When monoclinic Sc₃Au₂Ga₄ (C2/m, No. 12) is calculated with PET-MAD-S 1.6 (machine-learned potential), the lowest optical phonon at the zone centre (negative if imaginary) is 51.79 cm⁻¹.

We ran r²SCAN on rhombohedral In₈GaSn₆ (R3̄, No. 148) (remark: doubtful: it relaxed to a cell whose proportions differ from the given one's by over 8%) and found that its lowest optical phonon at the zone centre (negative if imaginary) is -41.25 cm⁻¹.

We ran PET-MAD-S 1.6 (machine-learned potential) on tetragonal Sr₂Ca₂Bi₂S (I4/mmm, No. 139) and found that its lowest optical phonon at the zone centre (negative if imaginary) is 51.75 cm⁻¹.

We ran PET-OMat-S (machine-learned potential) on ScHfIrCo (F-43m) and found that its lowest optical phonon at the zone centre (negative if imaginary) is 135.7 cm⁻¹.